Computed values

Q: What does vdW-DF3-opt1 give for V(Cu)^0 (16-fold site) in Cu5Sn (F-43m) (periodic cell with 24 atoms)?
A: The density of states within about 0.4 eV of the Fermi level is 0.403 states/eV per atom.

Q: What does r2SCAN give for Ti6V6CrCu2 (Fmmm)?
A: The mean distance from Cr to its 8 nearest neighbours is 2.623 Å.

Q: What does r2SCAN give for the (010) surface plane of Sn2Te5 (C2/m) (6.4 Å slab)?
A: The electron affinity is 4.41 eV.

Q: What does HSE06+D3 give for a 2D slab of In4Ga2Te3Se3 (Cm) (layer count 2) (remark: doubtful)?
A: The ionization energy is 5.45 eV.